DFT results

Calculations on ScYN2 (R3m) (on the lattice of ScInN2) with PBEsol yield a hole mass (harmonic mean over directions) of 1.427 m_e.

With r2SCAN, we obtain for tetragonal BaO2 (I4/mmm, #139) (at 5 GPa) a hole mass (harmonic mean over directions) of 2.947 m_e.

With LDA, we obtain for RbN3 (P4/mmm, #123) (at 4 GPa) (remark: doubtful) a hole mass (harmonic mean over directions) of 1.797 m_e.

With PBE, we obtain for rock salt LiCl (+2.4% biaxial strain in the (001) plane) (remark: doubtful) a hole mass (harmonic mean over directions) of 1.194 m_e.